Simulation summary

Compound	Space group	Case	Method	Remark	Result
MgCdS2	No. 160	+0.75% biaxial strain in the (0001) plane	GGA-PBEsol	-	strain energy 0.789 meV/atom; average of the two in-plane principal stresses (tension taken as positive) 0.750 GPa
WZ indium(III) phosphide	-	+3% shear strain between [11-20] and [0001]	GFN1-xTB (tight binding)	-	strain energy 1.520 meV/atom; shear stress τ 0.606 GPa
SrCaGe2Se4	No. 10	+1.2% biaxial strain in the (001) plane	WC	-	strain energy 1.824 meV/atom; average of the two in-plane principal stresses (tension taken as positive) 0.939 GPa
K2Ag2ThS4	No. 12	-1.6% uniaxial strain along [100]	GGA-PBEsol	-	strain energy 1.467 meV/atom; σ_uniaxial (tensile > 0) -1.202 GPa
Cu2CdGeTe4	No. 121	+1.6% uniaxial strain along [001]	MS1	-	strain energy 0.759 meV/atom; σ_uniaxial (tensile > 0) 0.635 GPa
RbScO2	P63/mmc	+1% uniaxial strain along [1-100]	MS0	-	strain energy 0.769 meV/atom; σ_uniaxial (tensile > 0) 2.016 GPa
PbBrI	No. 166	+2% biaxial strain in the (0001) plane	rVV10	-	strain energy 2.354 meV/atom; average of the two in-plane principal stresses (tension taken as positive) 0.473 GPa
LuScAu2O6	No. 10	+4.5% biaxial strain in the (100) plane	GGA-PBEsol	-	strain energy 53.89 meV/atom; average of the two in-plane principal stresses (tension taken as positive) 13.47 GPa
B4N2PAs	No. 160	-1.5% uniaxial strain along [0001], other dimensions held	GFN1-xTB (tight binding)	-	strain energy 3.775 meV/atom; σ_uniaxial (tensile > 0) -8.824 GPa
LaCoNiAs2	No. 119	-1% uniaxial strain along [001]	HSE06	doubtful	strain energy 0.456 meV/atom; σ_uniaxial (tensile > 0) -0.670 GPa
HfGeO4 (hafnium germanate)	No. 65	+3% biaxial strain in the (001) plane, other dimensions held	vdW-DF-cx	-	strain energy 26.67 meV/atom; average of the two in-plane principal stresses (tension taken as positive) 12.33 GPa
SnSb2Te4	No. 166	+1.2% biaxial strain in the (0001) plane	rVV10	-	strain energy 1.891 meV/atom; average of the two in-plane principal stresses (tension taken as positive) 0.733 GPa
Li7TaO6	No. 146	-0.75% biaxial strain in the (11-20) plane	r2SCAN+SOC	-	strain energy 0.643 meV/atom; average of the two in-plane principal stresses (tension taken as positive) -1.509 GPa
Sn3As2SeS5	No. 1	-1% biaxial strain in the (010) plane	GGA-PBEsol	-	strain energy 0.620 meV/atom; average of the two in-plane principal stresses (tension taken as positive) -0.395 GPa
CdHfN2	No. 166	+1.6% biaxial strain in the (0001) plane, other dimensions held	PET-OMat-S (machine-learned potential)	-	strain energy 9.260 meV/atom; average of the two in-plane principal stresses (tension taken as positive) 6.929 GPa
10H-silicon carbide	No. 156	+1% biaxial strain in the (10-10) plane	GGA-PBEsol	-	strain energy 3.475 meV/atom; average of the two in-plane principal stresses (tension taken as positive) 5.305 GPa